Computed values

Calculations on Nb$_{3}$P$_{4}$ in No. 71 with r2SCAN yield an enthalpy of formation of -0.29 eV atom⁻¹.
Calculations on ZrTi$_{2}$Pt$_{2}$NiGe$_{3}$ in No. 1 (P1 configuration, 50% heteroatomic pairs) with PET-OMat-S+D3(BJ) (machine-learned potential) yield an enthalpy of formation of -0.82 eV atom⁻¹.
With r2SCAN, we obtain for PbZrSn$_{2}$O$_{7}$ in No. 11 an enthalpy of formation of -2.24 eV atom⁻¹.
With vdW-DF-cx, we obtain for BaRuN$_{3}$ in No. 12 an enthalpy of formation of -0.49 eV atom⁻¹.